DFT results

According to MACE-MPA-0+D3(BJ) (machine-learned potential), zinc-blende CdSe (F-43m) has a Voigt–Reuss–Hill shear modulus of 10.95 GPa, a VRH Young's modulus of 30.33 GPa, an elastic modulus C11 of 50.77 GPa, an elastic modulus C12 of 40.26 GPa, an elastic modulus C44 of 17.83 GPa and a VRH Poisson's ratio of 0.385. In the lab, CdSe (F-43m) shows a Young's modulus of 53 GPa (film, on GaSb (211)B substrate, nanoindentation). In the lab, CdSe (P63mc) shows a shear modulus of 15.3 GPa and a Poisson's ratio of 0.37.

At the SevenNet-0 (machine-learned potential) level, Cd2SeTe (R-3m) shows a Voigt–Reuss–Hill shear modulus of 17.23 GPa, a VRH Young's modulus of 46.71 GPa, an elastic modulus C11 of 75.96 GPa, an elastic modulus C12 of 42.74 GPa, an elastic modulus C13 of 42.54 GPa and an elastic modulus C33 of 77.58 GPa.

According to PBEsol, In3P2As (P3m1) has a Voigt–Reuss–Hill shear modulus of 29.91 GPa, a VRH Young's modulus of 77.36 GPa, an elastic modulus C11 of 108.7 GPa, an elastic modulus C12 of 42.61 GPa and an elastic modulus C13 of 35.51 GPa.

At the SevenNet-l3i5 (machine-learned potential) level, CoCdO3 (C2/c) shows a Voigt–Reuss–Hill shear modulus of 16.57 GPa, a VRH Young's modulus of 47.48 GPa, a VRH Poisson's ratio of 0.432, a polycrystalline longitudinal elastic wave velocity vl of 4.708 km s⁻¹, a transverse acoustic velocity vT in polycrystalline form of 1.626 km s⁻¹ and a θD^el of 243.0 K.

At the MACE-MPA-0 (machine-learned potential) level, Cs2InTiH6 (Fm-3m) shows a Voigt–Reuss–Hill shear modulus of 17.81 GPa, a VRH Young's modulus of 42.39 GPa, an elastic modulus C11 of 53.02 GPa, an elastic modulus C12 of 7.67 GPa, an elastic modulus C44 of 15.15 GPa and a VRH Poisson's ratio of 0.190.

According to PET-OMAD-S (machine-learned potential), LiNbO3 (P4/mbm) has a Voigt–Reuss–Hill shear modulus of 94.01 GPa, a VRH Young's modulus of 232.2 GPa, a total energy with respect to the R3c structure of 100.0 meV per atom, a VRH Poisson's ratio of 0.235, a polycrystalline longitudinal elastic wave velocity vl of 7.882 km s⁻¹ and a transverse acoustic velocity vT in polycrystalline form of 4.640 km s⁻¹. Measurements on LiNbO3 (R3c) find a shear modulus of 68 GPa, a Young's modulus of 170 GPa, a Poisson's ratio of 0.25 and a transverse speed of sound of 3600 m/s (single crystal, quasi-shear wave, about 5 deg from Z axis in Y-Z plane). Measurements on LiNbO3 (trigonal, R3c) find a longitudinal speed of sound of 6.672 km/s (single crystal, 298 K, Hill average of single-crystal constants, adiabatic, ultrasonic pulse).

At the PBEsol level, monoclinic MgScSe2I (P2/m, No. 10) (on the lattice of MgAlSe2I) shows a Voigt–Reuss–Hill shear modulus of 14.89 GPa, a VRH Young's modulus of 38.34 GPa, a VRH Poisson's ratio of 0.287, a polycrystalline longitudinal elastic wave velocity vl of 3.385 km s⁻¹ and a transverse acoustic velocity vT in polycrystalline form of 1.849 km s⁻¹.

According to MACE-MPA-0 (machine-learned potential), ScTaO4 (Cmmm) has a Voigt–Reuss–Hill shear modulus of 89.82 GPa, a VRH Young's modulus of 232.3 GPa, a VRH Poisson's ratio of 0.293, a polycrystalline longitudinal elastic wave velocity vl of 6.825 km s⁻¹, a transverse acoustic velocity vT in polycrystalline form of 3.691 km s⁻¹ and a θD^el of 533.2 K.